With PBE, we obtain for the (100) CrB-type CaSi surface (13.5 Å thick layer) a density of states N(E) averaged over approximately E_F ± 0.2 eV of 0.513 states/eV per atom.
Calculations on Sr2HfTiO6 [I4/m] with PBEsol yield a static dielectric constant κ of 57.7. Measurements on SrHf0.5Ti0.5O3 (alloy) find a static permittivity of 62.8 (epitaxial film, grown at 750 °C).
Calculations on the (110) gamma-CuBr surface [F-43m, cubic] (15.8 Å thick layer) with PBEsol yield an E_vac − E_VBM of 5.10 eV.
Calculations on Cd on the In site (Cd_In) (next to 3 As and 1 Sb) in In2AlAs2Sb [P3m1, trigonal] (12.5% Cd doping) with r2SCAN yield a lattice parameter a of 4.286 angstrom, a lattice parameter c of 10.73 angstrom, a mean dopant–neighbour distance over the 4 closest atoms of 2.660 angstrom and a relative variation of the volume per atom of -0.744 %.
With PET-OMat-S (machine-learned potential), we obtain for ordered Mg0.25Zn0.75Ge0.5Si0.5N2 [P1, triclinic] a volume per atom of 11.2 Å3/atom.
With rVV10, we obtain for the (010) GeSc2SeTe3 surface [Imm2, orthorhombic] (8.6 Å thick layer) an E_vac − E_VBM of 4.45 eV.
Calculations on In4Ga2As5P [Cm] with r2SCAN yield a formation energy from the elements of -0.40 eV atom⁻¹.
Calculations on the (11-20) TaNbMo3 surface [R3m, rhombohedral] (4.5 Å thick layer) with revPBE yield a density of states N(E) averaged over approximately E_F ± 0.2 eV of 1.279 states/eV per atom.
Calculations on a sheet of CaH2O2 [P-3m1] (1 layer) with vdW-DF-cx yield a formation energy from the elements of -1.95 eV atom⁻¹.
Calculations on the (11-20) YAuZn4 surface [P6/mmm, hexagonal] (6.6 Å thick layer) with PBEsol (remark: doubtful) yield a density of states N(E) averaged over approximately E_F ± 0.2 eV of 0.632 states/eV per atom.
With PBEsol+D3(BJ), we obtain for a sheet of 1T-SnSe2 [P-3m1] (4 layers) an electron affinity (EA) of 5.33 eV. In experiments on SnSe2 (P-3m1), the electron affinity is 5.18 eV (n-type).
With r2SCAN+D3(BJ), we obtain for a two-dimensional structure of ordered Hf0.5Zr0.5S2 [C2/m, monoclinic] (1L nanosheet) an average nearest-neighbor distance of 2.545 angstrom, a vertical distance between the top and bottom atoms of 2.898 angstrom, a lattice parameter a of 3.654 angstrom and a unit-cell edge length b of 12.65 angstrom.
Calculations on a neutral N vacancy (V_N) in Hf2CN [R-3m, rhombohedral] (28-atom host supercell) with rev-vdW-DF2 yield a density of states N(E) averaged over approximately E_F ± 0.4 eV of 0.216 states/eV per atom.
With PBEsol, we obtain for zinc-blende GaAs [F-43m] a lattice parameter a of 5.689 angstrom. When it is measured, a = 5.654 Å (zincblende).
Calculations on a neutral Sc vacancy (V_Sc) in Sc2O2S [P63/mmc, hexagonal] (30-atom host supercell) with rSCAN (remark: doubtful) yield a net spin magnetic moment per cell of 0.941 Bohr magnetons.
Calculations on WS2 [P63/mmc, hexagonal] with PBE0 yield a calculated largest eigenvalue gap in the neighborhood of the Fermi level of 2.233 eV and a calculated energy separation between the highest filled and lowest empty states of 2.233 eV. Measurements on it find a band gap of 1.35 eV (indirect).
Calculations on olivine-type LiFeAsO4 with CHGNet 0.3.0 (machine-learned potential) (remark: not the ground state) yield a volume per atom of 11.7 Å3/atom.
With r2SCAN+rVV10, we obtain for the (100) ordered Si0.5Ge0.5 surface [Iba2, orthorhombic] (H-passivated thin film, t = 13.5 Å) (remark: doubtful: the gap is so narrow that the bands may be crossed or inverted) a calculated E_g of 0.06 eV. When Si0.5Ge0.5 (alloy, amorphous) is measured, the optical gap is 1.45 eV (film, hydrogenated a-Si,Ge:H, about 50 at.% Ge, glow discharge, Tauc plot).
With r2SCAN, we obtain for the (100) ordered Na0.5Li0.5GaTe2 surface [I-4, tetragonal] (13.5 Å thick layer) an E_vac − E_VBM of 5.54 eV.
With PBE+D3(BJ), we obtain for a two-dimensional structure of vulcanite (CuTe) (1L nanosheet) an energy of cleavage of 0.57 J m⁻².
With MACE-MPA-0+D3(BJ) (machine-learned potential), we obtain for the (010) ordered Cd0.5Zn0.5O surface [Pmc21, orthorhombic] (12.0 Å thick layer) an E_surf of 1.00 J m⁻².
Calculations on Hf2ZrS4Te2 [C2/m, monoclinic] with PBE+D3(BJ) yield a formation energy from the elements of -1.38 eV atom⁻¹.
With HSE06@PBE, we obtain for a (110) thin film of NaI (~11 Å thick, outermost Na replaced by Rb) an electron affinity (EA) of 1.01 eV.
With PBE, we obtain for a neutral Ni vacancy in CoNi2Al3 [Cmmm] (24-atom cell) an average displacement of first-nearest-neighbor atoms away from the defect site of -0.067 angstrom and a displacement d_max of the most displaced host atom of 0.084 angstrom.